{"formula": "HfSnS₂Se₂", "sg": "Pm, no. 6", "xc": "PET-OMat-S+D3(BJ) (machine-learned potential)", "B0 [GPa]": 36}
{"formula": "TaSiC₂ (11-20) surface", "sg": "P6₃mc, no. 186", "case": "film 8.0 angstroms in thickness", "xc": "RPBE", "remark": "doubtful: it includes the strain energy of another functional's geometry", "E_surf [J/m²]": 1.72}
{"formula": "chalcopyrite magnesium silicon nitride", "sg": "I-42d, no. 122", "case": "V(N)×, 32-atom simulation cell", "xc": "LDA", "remark": "doubtful: the moment doesn't fit the electron count, so bands are partly filled on this k-mesh", "net spin magnetic moment per cell [Bohr magnetons]": 0.783, "maximum site-projected spin moment [Bohr magnetons]": 0.089}
{"formula": "Au₄Cu", "sg": "C2/m, no. 12", "xc": "LDA", "theoretical VBM–CBM gap [eV]": 0.00}